DFT results

When Ag2ScGaS4 in I-42m is calculated with PBEsol, the εs is 10.
When orthorhombic ordered Mg0.5Cd0.5O in Pmmn is calculated with r²SCAN, the effective mass of electrons is 0.25 m_0.
We ran LDA on tetragonal Co3Ga in I4/mmm (remark: doubtful: it includes the strain energy of another functional's geometry) and found that its heat of formation is -0.1 eV per atom.
When trigonal HfSn2SSe5 in P3m1 is calculated with r²SCAN+rVV10, the hole effective mass mh* harmonically averaged over directions is 0.549 m_0.
We ran r²SCAN on tetragonal Ta5AgIn4 in P4/mmm (at 4 GPa) and found that its volume per atom is 18 Å³ per atom.
When cubic Cr3IrN in Pm-3m is calculated with r²SCAN (remark: doubtful; without LO-TO splitting), the maximum zone-center phonon frequency (no LO-TO splitting) is 645 cm^-1.
We ran TASK on InS in Pnnm (+1.5% uniaxial strain along [001]) and found that its hole effective mass mh* harmonically averaged over directions is 0.787 m_0.
We ran r²SCAN on monoclinic LiLu2NbO6 in P21/c (on the lattice of LiLa2NbO6) (remark: doubtful) and found that its effective mass of electrons is 1.75 m_0.
We ran r²SCAN on L12 VCo3 (+3% biaxial strain in the (111) plane) and found that its density of states N(E) averaged over approximately EF ± 0.2 eV is 0.726 states/eV per atom, its average Fermi velocity is 2.872 10⁵ m/s, its strain energy per atom is 33.70 meV/atom and its half-trace of the in-plane stress tensor (compression negative) is 15.98 GPa.
We ran PBEsol on AgBSe2 in I-42d and found that its lattice constant a is 5.679 Å, its c is 9.240 Å, its density ρ is 6.165 g/cc and its average nearest-neighbour interatomic distance is 2.211 Å.
When Sr4N4ClF in C2 is calculated with SevenNet-l3i5 (machine-learned potential) (remark: without LO-TO splitting), the maximum zone-center phonon frequency (no LO-TO splitting) is 1145 cm^-1.
When Ga2SeTe2 in Imm2 (+0.75% uniaxial strain along [100]) is calculated with PET-OMAD-S+D3(BJ) (machine-learned potential), the volume per atom is 27 Å³ per atom.